Calculated properties

Task: estimate the SevenNet-0 (machine-learned potential) result for TmMn2Ge2 [I4/mmm] (under biaxial strain of +3% in the (110) plane).
Answer: V/N 17.2 Å3/atom

Q: What does r²SCAN give for Sn4Cd4SeSTe6 [P-1]?
A: The V/N is 28.5 Å3/atom.

Task: estimate the r2SCAN+D3(BJ)-ATM result for La4Sc2O [I4/mmm].
Answer: V/N 30.3 Å3/atom

Task: estimate the PBEsol result for Co7Al [Fm-3m] (+1.5% biaxial strain in the (001) plane).
Answer: V/N 10.7 Å3/atom